the reaction CH3CH* → CH2CH* + H* on Al/Co-terminated CoAl(110) / r²SCAN+rVV10//rev-vdW-DF2 (remark: the same calculation in rev-vdW-DF2 missed its lab check; the slab's lower magnetic state isn't used) / Ea from the adsorbed reactant: 0.36 eV
reaction Cu(iPr-amd)* → Cu* + iPr-amd* on Al-terminated θ-CuAl2(001) precovered with 21.9 Cu per nm², 1.83 nm² cell, iPr-amd: N,N'-diisopropylacetamidinate / rev-vdW-DF2 (remark: this method missed its lab check on clean surfaces' barriers; the surface itself rearranges; the layer rearranges into a lower form than its reference; the saddle has no imaginary mode on a rigid slab; counts from the reactant's rearranged layer; the layer is metastable) / Ea from the adsorbed reactant: 0.21 eV
Al(CH3CH(CH2)CH3)3Cl(ad) → Al(CH3CH(CH2)CH3)3(ad) + Cl(ad) on RuAl(100) (Al-terminated) / RPBE//rev-vdW-DF2 / Ea from the adsorbed reactant: 0.75 eV
the reaction CH3CH* → CH3* + CH* on Ir(211) / RPBE//rev-vdW-DF2 / Ea from the adsorbed reactant: 1.07 eV
AlH(CH3)Br* dissociation to Al(CH3)Br* + H* on the Al3Sc(111) surface exposing both Al and Sc / RPBE//rev-vdW-DF2 / Ea from the adsorbed reactant: 0.01 eV / TS energy vs. gas-phase reactant: -1.04 eV
reaction P2* → 2 P* on Al-terminated γ-TiAl(110) / r²SCAN+rVV10//rev-vdW-DF2 (remark: the same calculation in rev-vdW-DF2 missed its lab check; the slab's lower magnetic state isn't used) / Ea from the adsorbed reactant: 0.51 eV
dissociation of adsorbed PF into adsorbed F and P on Rh(111) / RPBE//rev-vdW-DF2 / Ea from the adsorbed reactant: 1.08 eV
the reaction CH2C(CH)CH* → CHC(CH)CH* + H* on Si-terminated hexagonal MoSi2(10-11) / RPBE//rev-vdW-DF2 (remark: a much lower path may exist) / Ea from the adsorbed reactant: 1.09 eV